Compound  Symmetry  System  Functional  Remark  Result
AgFeSe<sub>2</sub>  I-42d  lattice fixed to that of AgFeS<sub>2</sub>  r²SCAN  -  net moment 0.00 μB/atom
MgLaY  I4mm  -  r²SCAN  -  energy of formation -0.07 eV/atom
TaNi<sub>2</sub>  Fd-3m  -  HSE  -  energy of formation -0.06 eV/atom
ScNiPdIn  F-43m  -  r²SCAN+rVV10  -  energy of formation -0.66 eV/atom
CuCdGaS3  Cm  -  r²SCAN  -  density 4.571 g/cm³; mean distance to the nearest neighbour 2.315 Å; lattice constant a 12.87 Å; lattice constant b 3.850 Å; lattice constant c 5.550 Å; β of the conventional cell 115.4 °
CsCuC2  P42/mmc  +1.5% uniaxial strain along [110]  r²SCAN  -  volume 28.0 Å³/atom
SnO  Pca2<sub>1</sub>  at p = 6 GPa  rVV10  without LO-TO splitting  top optical phonon 440 cm-1
CaRhP  P-6m2  -  PET-OMat-S (machine-learned potential)  -  elastic constant C44 32.88 GPa; Poisson's ratio (Hill average) 0.294; longitudinal speed of sound in a polycrystal 5.604 km/s; transverse speed of sound in a polycrystal 3.029 km/s; elastic Debye temperature 372.3 K
AuHg<sub>2</sub>GaTe<sub>4</sub>  I-42m  -  r²SCAN  -  lowest optical phonon at the zone centre (negative if imaginary) 17.26 cm⁻¹
Ta2W4Mo  R-3m  -0.8% uniaxial strain along [0001]  HSE  -  density of states within about 0.2 eV of the Fermi level 0.302 states/eV per atom; energy relative to the unstrained cell 0.899 meV/atom; uniaxial stress, positive in tension -2.271 GPa
In2Ga2PAs3  P3m1  at 2 GPa  rMS-RPBEl  -  volume 24.8 Å³/atom
Ga<sub>4</sub>BAs<sub>5</sub>  R3m  under uniaxial strain of +0.5% in the [11-20] direction  r²SCAN+D4  -  energy relative to the unstrained cell 0.208 meV/atom; uniaxial stress, positive in tension 0.638 GPa
W<sub>2</sub>Re  Cmmm  -  PET-OMat-S (machine-learned potential)  without LO-TO splitting  top optical phonon 193 cm-1
Cs2Pd2PtSe4  Fmmm  +1.5% biaxial strain in the (010) plane, other dimensions held  PBE0  -  theoretical smallest direct gap 2.827 eV
Pb<sub>2</sub>MgSSe<sub>2</sub>  Imm2  -  LDA  -  energy of formation -0.78 eV/atom
Ru<sub>2</sub>Ni<sub>2</sub>GeSi  P4mm  -  GGA-PBEsol  -  lowest optical phonon at the zone centre (negative if imaginary) 112.0 cm⁻¹